Simulation summary

Compound	Space group	Method	Result
monoclinic Ir$_2$Zr$_2$Ge	C2/c	r2SCAN	electric field gradient V$_{zz}$ at Zr 5.94 ×10²¹ V/m²; EFG asymmetry parameter η at the Zr site 0.98; Zr quadrupolar coupling constant C$_Q$ (absolute value) 25.3 MHz; max. NQR freq. (Zr) 6.72 MHz; electric field gradient V$_{zz}$ at Ge 5.27 ×10²¹ V/m²; EFG asymmetry parameter η at the Ge site 0.22
rhombohedral Mo$_2$W$_3$Nb$_2$	R$\bar{3}$m	r2SCAN	electric field gradient V$_{zz}$ at Nb 1.28 ×10²¹ V/m²; EFG asymmetry parameter η at the Nb site 0.00; Nb quadrupolar coupling constant C$_Q$ (absolute value) 9.88 MHz; max. NQR freq. (Nb) 1.65 MHz; electric field gradient V$_{zz}$ at Mo 0.29 ×10²¹ V/m²; EFG asymmetry parameter η at the Mo site 0.00